InGaTe3 [C2/m] by r2SCAN -> density ρ 5.903 g/cm3, mean NN distance 2.782 angstrom, lattice parameter a 18.34 angstrom, unit cell dimension b 4.302 angstrom, lattice parameter c 8.320 angstrom, lattice parameter β (conventional cell) 103.5 °
VMoN2 [P63/mmc] by AM05 -> electronic density of states near the Fermi level (within about 0.2 eV) 0.294 states/eV per atom
CGe4Si7 [Cm] by PBEsol -> volume 18.9 Å^3/atom
Al2PAs [R3m] by PBE+SOC -> calculated direct band gap 2.136 eV
TaSi2C3 [Cm] by PBEsol -> electronic density of states near the Fermi level (within about 0.4 eV) 0.269 states/eV per atom
Si5GeN8 [Pm], ε_biax = -1.6% in the (100) plane by SevenNet-l3i5 (machine-learned potential) -> volume 10.7 Å^3/atom
rock-salt silver monobromide [Fm-3m] by r2SCAN -> lattice parameter a 5.784 angstrom, density ρ 6.447 g/cm3, mean NN distance 2.892 angstrom [experimental value: a = 5.76 Å, density 6473 kg/m³ (cubic, 293 K)]
Pb2AuSbS4 [Pmmm], at p = 1.5 GPa by r2SCAN -> electronic density of states near the Fermi level (within about 0.2 eV) 0.115 states/eV per atom
PtPdGa2 [P4/mmm], on the lattice of PtNiGa2 by PBE -> electronic density of states near the Fermi level (within about 0.2 eV) 0.340 states/eV per atom, mean magnitude of the group velocity on the Fermi surface 8.353 10⁵ m/s
tantalum disulphide (TaS2), freestanding sheet, under an in-plane biaxial strain of +3% by PET-MAD-S 1.6 (machine-learned potential) (remark: without LO-TO splitting) -> ω_max(Γ) 347 cm^-1
YIn2N3 [P-3m1] by r2SCAN (remark: without LO-TO splitting) -> ω_max(Γ) 580 cm^-1
indium monobismuthide (InBi) [Pmmn], ε_biax = -2% in the (001) plane by PET-OMAD-S (machine-learned potential) -> strain-induced change in total energy 6.461 meV per atom, direction-averaged in-plane stress σip (positive for tension) -1.849 GPa
Ca2TiSnO6 [P4/mmm] by LDA -> calculated direct band gap 2.401 eV
BiInGa2O6 [P-3m1] by PBE -> ΔEf -1.46 eV/atom
LaYAl2O6 [P4/mmm] by PBE (remark: doubtful) -> hole effective mass (harmonic mean over directions) 0.861 m_0
rutile NiF2 [P42/mnm], +1.2% biaxial strain in the (001) plane by PBE+U -> max. atomic spin moment ms 1.870 Bohr magnetons, strain-induced change in total energy 1.255 meV per atom, direction-averaged in-plane stress σip (positive for tension) 1.900 GPa [experimental value: unstrained NiF2 (rutile, P42/mnm): ordered moment 2 μB (for Ni)]